At the HSE06 hybrid DFT level, a boron dopant on a zinc site in sphalerite (ZnS) (remark: a charge may not be stable; the host's gap may be too narrow; this method missed its lab check) shows a transition level above valence band (+1/0) of 3.18 eV, a transition level below conduction band (+1/0) of 0.20 eV, a transition level above valence band (0/-1) of 3.26 eV and a transition level below conduction band (0/-1) of 0.12 eV.
According to r2SCAN meta-GGA, Re on W's site in 2H-WSe2 (P63/mmc) (net spin 0 μB at charge +1 and 1 μB at charge 0) (remark: probably too deep; this method missed its lab check) has a transition level above valence band (+1/0) of 0.92 eV and a transition level below conduction band (+1/0) of 0.16 eV.
According to G0W0 from r2SCAN + r2SCAN relaxation energies, an indium atom occupying a lanthanum lattice site (InLa) in A-type lanthana (remark: r2SCAN misplaces the host's 4f levels; the host's gap may be too narrow; not converged with the cell's size; not checked against measurements) has a transition level above valence band (0/-2) of 3.60 eV.
At the r2SCAN+rVV10 level, OH on S's site in free-standing monolayer SnS (puckered) (remark: an unsure charge correction; such values missed their lab check) shows a transition level above valence band (-1/-2) of 2.57 eV, a transition level below conduction band (-1/-2) of -0.70 eV and a transition level relative to the vacuum level (-1/-2) of -2.38 eV.
According to DD-RSH-CAM, gold in an interstitial position (Au_i) in MgZnSe2 (P-4m2) (an ordered alloy) (remark: a lower state may be missing; spin-orbit coupling matters here, and is left out; less sure for a partly filled d or f shell; a charge may not be stable; this method missed its lab check) has a transition level above valence band (+1/0) of 2.98 eV, a transition level below conduction band (+1/0) of 0.77 eV, a transition level above valence band (0/-1) of 3.05 eV and a transition level below conduction band (0/-1) of 0.71 eV.
At the HSE06 hybrid DFT level, a scandium atom occupying a silicon lattice site (ScSi) in disilicon dinitride oxide (Cmc2_1) (net spin 1 μB at charge 0 and 0 μB at charge -1) shows a transition level above valence band (0/-1) of 0.83 eV and a transition level below conduction band (0/-1) of 5.76 eV.
At the r2SCAN meta-GGA level, vanadium (V, which isn't a vacancy) on Si's site next to a vacancy of Si in 4H-SiC (P63mc) (in its lowest form at each charge) (remark: the spin is unsure; not checked against measurements) shows a transition level above valence band (-2/-3) of 2.45 eV, a pressure coefficient of the transition level's height above the valence band (-2/-3) of 14 meV/GPa and a pressure coefficient of the transition level's depth below the conduction band (-2/-3) of -12 meV/GPa.
At the HSE06 hybrid DFT level, argon in an interstitial position (Ar_i) in HZO (P-1) (an ordered alloy) (remark: the carriers may be the host's own; a lower state may be missing; the host's gap may be too narrow; this method missed its lab check) shows a transition level above valence band (+2/0) of 1.70 eV and a transition level below conduction band (+2/0) of 3.75 eV.
According to DD-r2SCAN, Sb on Si's site next to Se on Si's site in diamond cubic Si (Fd-3m) (in its lowest form at each charge) (remark: the pair may not be bound) has a transition level above valence band (+2/+1) of 0.02 eV, a pressure coefficient of the transition level's height above the valence band (+2/+1) of -13 meV/GPa and a pressure coefficient of the transition level's depth below the conduction band (+2/+1) of -4 meV/GPa.
According to G0W0 from r2SCAN + r2SCAN relaxation energies, a titanium atom occupying an indium lattice site (TiIn) in InAlP2 (P-4m2) (remark: less sure for a partly filled d or f shell; not converged with the cell's size; not checked against measurements) has a transition level above valence band (+1/0) of 1.15 eV.
According to HSE06 hybrid DFT, a ruthenium atom occupying a lead lattice site (RuPb) in B1 lead(II) sulfide (remark: spin-orbit coupling matters here, and is left out; less sure for a partly filled d or f shell; this method missed its lab check) has a transition level above valence band (+1/0) of 0.49 eV and a transition level below conduction band (+1/0) of 0.32 eV.
According to HSE06 hybrid DFT, Re on Al's site in GaAl3P4 (P-43m) (an ordered alloy) (remark: spin-orbit coupling matters here, and is left out; less sure for a partly filled d or f shell) has a transition level above valence band (+1/0) of 0.86 eV, a transition level below conduction band (+1/0) of 1.44 eV, a transition level above valence band (0/-1) of 2.11 eV and a transition level below conduction band (0/-1) of 0.19 eV.